First-principles data

PBEsol+D3(BJ) predicts that rhombohedral Rb2KCu3Sb2 (space group R-3m) (remark: doubtful: it includes the strain energy of another functional's geometry) has a formation energy of -0.1 eV per atom.